{"formula": "CaAgAs", "sg": "Pnma", "xc": "DFT (r2SCAN)", "bulk modulus [GPa]": 66}
{"formula": "ZnVP2O7", "sg": "P21/c", "xc": "r2SCAN+U", "field gradient Vzz (Zn) [×10²¹ V/m²]": 6.89, "field gradient's asymmetry (Zn)": 0.07, "quadrupole coupling size (Zn) [MHz]": 20.3, "highest NQR line (Zn) [MHz]": 6.09, "field gradient Vzz (V) [×10²¹ V/m²]": -1.64, "field gradient's asymmetry (V)": 0.64}